Task: estimate the ωB97M-V/SMD//B3LYP-D4 with no outer waters result for [Co(C10H13N2O8)(H2O)]− in water (distorted octahedral, quartet, ligand bound by 2 amine N and 3 carboxyl O, protonated at carboxyl O; ligand, in any protonation state: ethylenediaminetetraacetate).
Answer: lowest Wiberg bond order from Co to the ligand's carboxyl O 0.17, highest Wiberg bond order from Co to the ligand's carboxyl O 0.20, lowest Wiberg bond order from Co to the ligand's amine N 0.13, highest Wiberg bond order from Co to the ligand's amine N 0.17 and Wiberg bond order from Co to water 0.16